DFT results

[r²SCAN] tetragonal Ac2Au3Al4Sn (P-4m2), 119Sn Mössbauer parameters: isomer shift against CaSnO3 or SnO2 (Sn) = 1.96 mm/s, quadrupole splitting (Sn) = 1.58 mm/s, field gradient Vzz (Sn) = -19.1 ×10²¹ V/m², field gradient's asymmetry (Sn) = 0.00
[r²SCAN] hexagonal Sc2Fe3Sn (P6_3/mmc), 119Sn Mössbauer parameters: isomer shift against CaSnO3 or SnO2 (Sn) = 1.52 mm/s, quadrupole splitting (Sn) = 0.46 mm/s, field gradient Vzz (Sn) = -5.57 ×10²¹ V/m², field gradient's asymmetry (Sn) = 0.00
[r2SCAN+rVV10] Cs2SnBr2F4 (I4/mmm), 119Sn Mössbauer spectrum: isomer shift against CaSnO3 or SnO2 (Sn) = 0.21 mm/s, quadrupole splitting (Sn) = -0.19 mm/s, field gradient Vzz (Sn) = 2.32 ×10²¹ V/m², field gradient's asymmetry (Sn) = 0.00
[r²SCAN] monoclinic Zn2Sn2AsP3 (C2), 119Sn Mössbauer parameters: isomer shift against CaSnO3 or SnO2 (Sn) = 1.68 mm/s, quadrupole splitting (Sn) = 0.07 mm/s, field gradient Vzz (Sn) = -0.77 ×10²¹ V/m², field gradient's asymmetry (Sn) = 0.39
[r²SCAN] tetragonal Pd14AlSn (P4/mmm), 119Sn Mössbauer parameters: isomer shift against CaSnO3 or SnO2 (Sn) = 1.42 mm/s, quadrupole splitting (Sn) = 0.22 mm/s, field gradient Vzz (Sn) = -2.69 ×10²¹ V/m², field gradient's asymmetry (Sn) = 0.00
[r²SCAN] Pd2Au8Sn (C2/m), 119Sn Mössbauer spectrum: isomer shift against CaSnO3 or SnO2 (Sn) = 2.13 mm/s, quadrupole splitting (Sn) = 0.13 mm/s, field gradient Vzz (Sn) = -1.44 ×10²¹ V/m², field gradient's asymmetry (Sn) = 0.75
[r2SCAN+rVV10] SrSnSb2 (I4/mcm), 119Sn Mössbauer spectrum: isomer shift against CaSnO3 or SnO2 (Sn) = 2.12 mm/s, quadrupole splitting (Sn) = -0.03 mm/s, field gradient Vzz (Sn) = 0.40 ×10²¹ V/m², field gradient's asymmetry (Sn) = 0.00
[r²SCAN] monoclinic K2NpSnBr8 (P2/m), 119Sn Mössbauer parameters: isomer shift against CaSnO3 or SnO2 (Sn) = 4.14 mm/s, quadrupole splitting (Sn) = 1.37 mm/s, field gradient Vzz (Sn) = -16.4 ×10²¹ V/m², field gradient's asymmetry (Sn) = 0.17
[r²SCAN] SrCuAu4Sn2 (R-3m), 119Sn Mössbauer spectrum: isomer shift against CaSnO3 or SnO2 (Sn) = 2.03 mm/s, quadrupole splitting (Sn) = -0.28 mm/s, field gradient Vzz (Sn) = 3.36 ×10²¹ V/m², field gradient's asymmetry (Sn) = 0.00
[r2SCAN+rVV10] cubic Hg7SnP4Br6 (P2_13), 119Sn Mössbauer parameters: isomer shift against CaSnO3 or SnO2 (Sn) = 3.66 mm/s, quadrupole splitting (Sn) = 0.83 mm/s, field gradient Vzz (Sn) = -10.1 ×10²¹ V/m², field gradient's asymmetry (Sn) = 0.00
[r²SCAN] hexagonal La10Sn3As3 (P-62m), 119Sn Mössbauer parameters: isomer shift against CaSnO3 or SnO2 (Sn) = 1.89 mm/s, quadrupole splitting (Sn) = -0.51 mm/s, field gradient Vzz (Sn) = 6.21 ×10²¹ V/m², field gradient's asymmetry (Sn) = 0.06
[r²SCAN] tetragonal La2Sn (I4/mmm), 119Sn Mössbauer parameters: isomer shift against CaSnO3 or SnO2 (Sn) = 1.86 mm/s
[r²SCAN] Ag2AlSnS4 (I-4), 119Sn Mössbauer spectrum: isomer shift against CaSnO3 or SnO2 (Sn) = 2.94 mm/s, quadrupole splitting (Sn) = 0.21 mm/s, field gradient Vzz (Sn) = -2.52 ×10²¹ V/m², field gradient's asymmetry (Sn) = 0.00
[r²SCAN] tetragonal Ag2CuSnS4 (I-4), 119Sn Mössbauer parameters: isomer shift against CaSnO3 or SnO2 (Sn) = 1.55 mm/s, quadrupole splitting (Sn) = 0.08 mm/s, field gradient Vzz (Sn) = -0.94 ×10²¹ V/m², field gradient's asymmetry (Sn) = 0.00
[r2SCAN+rVV10] hexagonal KSnBi (P6_3mc), 119Sn Mössbauer parameters: isomer shift against CaSnO3 or SnO2 (Sn) = 2.45 mm/s, quadrupole splitting (Sn) = 1.08 mm/s, field gradient Vzz (Sn) = -13.0 ×10²¹ V/m², field gradient's asymmetry (Sn) = 0.00
[r2SCAN+rVV10] SrSn3I8 (R-3m), 119Sn Mössbauer spectrum: isomer shift against CaSnO3 or SnO2 (Sn) = 4.06 mm/s, quadrupole splitting (Sn) = -0.08 mm/s, field gradient Vzz (Sn) = 0.91 ×10²¹ V/m², field gradient's asymmetry (Sn) = 0.45